Crystal & Case & Functional & Remark & log10 of the uptake rate ratio of Mo(110) to SiO$_{2}$ at 150 °C & log10 of the uptake rate ratio of Mo(110) to SiO$_{2}$ at 250 °C & log10 of the uptake rate ratio of Mo(110) to SiO$_{2}$ at 350 °C \\
\hline
bare Mo(110) versus amorphous SiO2 with 4.1 OH per nm² & initial uptake of Mo(CO)6 after the inhibitor butyl(dimethylamino)dimethylsilane (100 Pa; a layer with a one-molecule gap in each cell wherever it stays), precursor at 10 Pa & transition-state theory on rev-vdW-DF2//r²SCAN+rVV10 (no better than guessing on published processes) & this method missed its lab check on sticking probabilities; first steps on ideal surfaces, not a film's selectivity; one patch of a glass that a learned potential made; the slab has a lower form; this approach missed its lab check on selectivity; uptake on Mo(110) may be too high; uptake on SiO2 is rough & 16.4 & 14.0 & 12.4 \\